Calculated properties

When B(CF3)2⁻ formation through loss of neutral CF3 in DEA to gaseous B(CF3)3 is calculated with ωB97M-V//ωB97X-D3(BJ) (remark: not checked against measurements; a ground state's spin is unsure), the 0 K thermochemical limit for the reaction is 2.34 eV.
We ran CCSD(T)//ωB97X-D3(BJ) on the reaction TeO2(OH)2(g) + e⁻ → TeO(OH)2(g) + O⁻(g) (remark: not checked against measurements) and found that its 0 K thermochemical limit for the reaction is 0.88 eV.
When the gas-phase dissociative electron attachment e⁻ + MoCl2(NCMe) → MoCl2⁻ + MeCN (NCMe: acetonitrile) is calculated with r2SCAN-D4//ωB97X-D3(BJ) (remark: not checked against measurements), the 0 K thermochemical limit for the reaction is -0.42 eV.
When the gas-phase ion-pair formation e⁻ + SiOF2 → SiF2⁺ + O⁻ + e⁻ is calculated with ωB97M-V//ωB97X-D3(BJ) (remark: not checked against measurements), the 0 K thermochemical limit for the reaction is 14.41 eV.
When the gas-phase dissociative ionization e⁻ + Ta(NEt)H3 → TaH3 + NEt⁺ (rearranged) + 2 e⁻ is calculated with CCSD(T)//ωB97X-D3(BJ) (remark: not checked against measurements), the 0 K thermochemical limit for the reaction is 13.69 eV.
We ran B2GP-PLYP-D3(BJ)//ωB97X-D3(BJ) on the gas-phase dissociative ionization e⁻ + OsCp2 → OsCp + Cp⁺ + 2 e⁻ (remark: not checked against measurements; a structure keeps a stray imaginary mode) and found that its 0 K thermochemical limit for the reaction is 15.12 eV.
When the gas-phase dissociative electron attachment e⁻ + NO3 → NO2 + O⁻ (parent molecule: the neutral radical of the nitrato ligand) is calculated with B2GP-PLYP-D3(BJ)//ωB97X-D3(BJ) (remark: not checked against measurements), the 0 K thermochemical limit for the reaction is 0.50 eV.
When the gas-phase dissociative ionization e⁻ + Ge(O)Me2 → GeMe2 + O⁺ + 2 e⁻ is calculated with CCSD(T)//ωB97X-D3(BJ) (remark: not checked against measurements; a structure keeps a stray imaginary mode), the 0 K thermochemical limit for the reaction is 18.36 eV.